* a-SiO₂ (4.1 OH/nm²), C atom (in C4H10AlO; bonded to 3 H and Al) of reacted AlMe2(OiPr) (split into C4H10AlO (on O) and CH3 (on Si)), adsorption density 0.69 nm⁻²: r²SCAN+rVV10 (remark: one small patch, and a learned potential made the glass; the surface is metastable, as it has a lower form; other products may be lower) C–H bond length 1.09 Å, C–Al bond length 1.93 Å, height z (z = 0 at the top heavy atom of the adsorbate-free surface) 1.4 Å